{"formula": "HfAu2Zn", "sg": "Fm-3m", "xc": "HSE06 hybrid DFT", "N(E) within ~0.2 eV of E_F [states/eV per atom]": 0.351, "Fermi velocity averaged over the Fermi surface [10⁵ m/s]": 8.472}
{"formula": "HgAu2GeTe4", "sg": "I-42m, tetragonal", "case": "+1% uniaxial strain along [100], other dimensions held", "xc": "AM05", "N(E) within ~0.2 eV of E_F [states/eV per atom]": 0.154}
{"formula": "In2Au3As5", "sg": "R3m", "case": "on the lattice of In2Au3Sb5", "xc": "MS-PBEl", "N(E) within ~0.2 eV of E_F [states/eV per atom]": 0.653}
{"formula": "CuInSn", "sg": "P42/mmc", "xc": "vdW-DF3-opt1", "N(E) within ~0.2 eV of E_F [states/eV per atom]": 0.338}
{"formula": "VGeW", "sg": "I4mm, tetragonal", "xc": "DFT (PBEsol)", "N(E) within ~0.2 eV of E_F [states/eV per atom]": 0.955, "Fermi velocity averaged over the Fermi surface [10⁵ m/s]": 3.219, "Voigt–Reuss–Hill shear modulus [GPa]": 89.48, "Hill-averaged Young's modulus [GPa]": 236.8, "stiffness matrix element C11 [GPa]": 324.5, "stiffness matrix element C12 [GPa]": 166.6}
{"formula": "Cu5Rh", "sg": "P4/mmm, tetragonal", "case": "on the lattice of AuCu5", "xc": "SG4", "N(E) within ~0.2 eV of E_F [states/eV per atom]": 0.725}
{"formula": "GaY2La", "sg": "Pmm2, orthorhombic", "xc": "HISS+SOC", "N(E) within ~0.2 eV of E_F [states/eV per atom]": 1.018, "Fermi velocity averaged over the Fermi surface [10⁵ m/s]": 2.436}
{"formula": "AlIn3Sb2As2", "sg": "R3m, rhombohedral", "case": "-1.2% biaxial strain in the (0001) plane", "xc": "BEEF-vdW", "N(E) within ~0.2 eV of E_F [states/eV per atom]": 0.046, "E_strain [meV atom⁻¹]": 2.577, "average in-plane stress (tensile positive) [GPa]": -1.096}
{"formula": "ordered Pt3Si0.5Ge1.5", "sg": "C2/m, monoclinic", "case": "-0.8% uniaxial strain along [100]", "xc": "HSE06 hybrid DFT", "N(E) within ~0.2 eV of E_F [states/eV per atom]": 0.296, "E_strain [meV atom⁻¹]": 0.394, "axial stress under uniaxial loading (tensile positive) [GPa]": -1.079}
{"formula": "Ga2Al3N4As", "sg": "R3m, rhombohedral", "xc": "r2SCAN meta-GGA", "N(E) within ~0.2 eV of E_F [states/eV per atom]": 0.115}
{"formula": "CrW2Si2C5", "sg": "P3m1, trigonal", "case": "on the lattice of W2HfSi2C5", "xc": "BLYP", "N(E) within ~0.2 eV of E_F [states/eV per atom]": 0.648, "max. atomic spin moment m_s [μ_B]": 0.000}
{"formula": "PdTa", "sg": "P4/mmm, tetragonal", "xc": "DFT (PBEsol)", "N(E) within ~0.2 eV of E_F [states/eV per atom]": 0.741, "Fermi velocity averaged over the Fermi surface [10⁵ m/s]": 5.191, "Voigt–Reuss–Hill shear modulus [GPa]": 86.12, "Hill-averaged Young's modulus [GPa]": 229.8, "stiffness matrix element C11 [GPa]": 416.8, "stiffness matrix element C12 [GPa]": 107.9}
{"formula": "AlWO4", "sg": "Cmmm, orthorhombic", "case": "+2.4% biaxial strain in the (010) plane", "xc": "DFT-LDA", "N(E) within ~0.2 eV of E_F [states/eV per atom]": 0.232}
{"formula": "In5Sr", "sg": "P6/mmm, hexagonal", "xc": "AM05", "N(E) within ~0.2 eV of E_F [states/eV per atom]": 0.483}
{"formula": "Pd2ScY", "sg": "Fm-3m, cubic", "xc": "HSE06 hybrid DFT", "N(E) within ~0.2 eV of E_F [states/eV per atom]": 0.537, "Fermi velocity averaged over the Fermi surface [10⁵ m/s]": 7.499, "Voigt–Reuss–Hill shear modulus [GPa]": 27.84, "Hill-averaged Young's modulus [GPa]": 76.57, "stiffness matrix element C11 [GPa]": 153.8, "stiffness matrix element C12 [GPa]": 76.22}
{"formula": "Rh2Ni3", "sg": "Immm", "xc": "DFT-LDA", "N(E) within ~0.2 eV of E_F [states/eV per atom]": 2.119, "max. atomic spin moment m_s [μ_B]": 0.000}
{"formula": "A15 AuTa3", "xc": "DFT (PBEsol)", "N(E) within ~0.2 eV of E_F [states/eV per atom]": 1.402, "Voigt–Reuss–Hill shear modulus [GPa]": 75.44, "Hill-averaged Young's modulus [GPa]": 203.2, "stiffness matrix element C11 [GPa]": 423.6, "stiffness matrix element C12 [GPa]": 119.5, "stiffness matrix element C44 [GPa]": 45.24}
{"formula": "CuHfSc4", "sg": "P4/mmm, tetragonal", "xc": "rev-vdW-DF2", "N(E) within ~0.2 eV of E_F [states/eV per atom]": 1.322}
{"formula": "Pt2WTi3", "sg": "P4/mmm, tetragonal", "xc": "DFT (PBEsol)", "N(E) within ~0.2 eV of E_F [states/eV per atom]": 0.938, "Voigt–Reuss–Hill shear modulus [GPa]": 60.66, "Hill-averaged Young's modulus [GPa]": 165.8, "stiffness matrix element C11 [GPa]": 270.6, "stiffness matrix element C12 [GPa]": 201.5, "stiffness matrix element C13 [GPa]": 148.1}
{"formula": "Ti4CN2", "sg": "I4/mmm, tetragonal", "xc": "SG4", "N(E) within ~0.2 eV of E_F [states/eV per atom]": 0.586}
{"formula": "B4N3As", "sg": "P3m1, trigonal", "case": "-1.2% biaxial strain in the (0001) plane", "xc": "HSE06 hybrid DFT", "N(E) within ~0.2 eV of E_F [states/eV per atom]": 0.148}
{"formula": "Zr2V", "sg": "P6/mmm, hexagonal", "xc": "r²SCAN+SOC", "N(E) within ~0.2 eV of E_F [states/eV per atom]": 0.775, "max. atomic spin moment m_s [μ_B]": 1.891, "highest atom-resolved orbital moment m_L in absolute value [μ_B]": 0.045}
{"formula": "Mo2Ta3", "sg": "R-3m, rhombohedral", "xc": "DFT (PBEsol)", "N(E) within ~0.2 eV of E_F [states/eV per atom]": 0.730, "Voigt–Reuss–Hill shear modulus [GPa]": 88.21, "Hill-averaged Young's modulus [GPa]": 235.4, "stiffness matrix element C11 [GPa]": 347.9, "stiffness matrix element C12 [GPa]": 184.9, "stiffness matrix element C13 [GPa]": 188.2}
{"formula": "MoW2Ta", "sg": "Immm, orthorhombic", "case": "at 8 GPa", "xc": "r²SCAN+D3(BJ)-ATM+SOC", "N(E) within ~0.2 eV of E_F [states/eV per atom]": 0.357, "Fermi velocity averaged over the Fermi surface [10⁵ m/s]": 7.799}
{"formula": "GaAuYMg", "sg": "F-43m, cubic", "case": "+2% uniaxial strain along [110], other dimensions held", "xc": "TM", "remark": "doubtful", "N(E) within ~0.2 eV of E_F [states/eV per atom]": 0.340}
{"formula": "Al2PtCa", "sg": "R3m, rhombohedral", "xc": "HSEsol", "N(E) within ~0.2 eV of E_F [states/eV per atom]": 0.349, "Fermi velocity averaged over the Fermi surface [10⁵ m/s]": 8.042}
{"formula": "NiAs-type TiAs", "sg": "P63/mmc", "xc": "HSE06 hybrid DFT", "N(E) within ~0.2 eV of E_F [states/eV per atom]": 0.597, "Fermi velocity averaged over the Fermi surface [10⁵ m/s]": 3.148}
{"formula": "TaCuCo4", "sg": "F-43m", "xc": "r²SCAN+rVV10", "N(E) within ~0.2 eV of E_F [states/eV per atom]": 1.024, "electron spin polarization in an energy window around E_F [%]": -57.50, "max. atomic spin moment m_s [μ_B]": 1.646}
{"formula": "Mo2GeSn", "sg": "R-3m", "xc": "HISS", "N(E) within ~0.2 eV of E_F [states/eV per atom]": 0.614}
{"formula": "CuAu5", "sg": "P-62m, hexagonal", "xc": "TM", "N(E) within ~0.2 eV of E_F [states/eV per atom]": 0.304}
{"formula": "BaPt2Au4", "sg": "I4/mmm", "xc": "DFT-LDA", "N(E) within ~0.2 eV of E_F [states/eV per atom]": 0.444}
{"formula": "TaCrSiC3", "sg": "P3m1", "xc": "HSE06 hybrid DFT", "N(E) within ~0.2 eV of E_F [states/eV per atom]": 0.236, "electron spin polarization in an energy window around E_F [%]": -41.20, "Voigt–Reuss–Hill shear modulus [GPa]": 80.72, "Hill-averaged Young's modulus [GPa]": 212.1, "stiffness matrix element C11 [GPa]": 348.7, "stiffness matrix element C12 [GPa]": 111.1}